Simulation summary

formula & space group & functional & remark & E_f [eV atom⁻¹] \\
\hline
orthorhombic Fe2Co3PdNi2 & Cmmm & HSE06 hybrid DFT & doubtful: it includes the strain energy of another functional's geometry & -0.18 \\
ScMnTiSi2 & C2/m & GGA-PBEsol & - & -0.69 \\
hexagonal IrGa2Al6 & P-62m & SCAN & doubtful: it includes the strain energy of another functional's geometry & -0.36 \\
Co5Ir & P4/mmm & DFT-LDA & doubtful: it includes the strain energy of another functional's geometry & 0.07 \\
trigonal Sc6AsN5 & P31m & r2SCAN meta-GGA & - & -1.79 \\
monoclinic Au3Ni4 & C2/m & PET-OMat-S (machine-learned potential) & - & 0.10 \\
monoclinic Ti2Re2S7Te & Pm & DFT-LDA & - & -1.14 \\
rhombohedral silver aluminium diselenide & R3m & PBEsol+D3(BJ) & - & -0.34 \\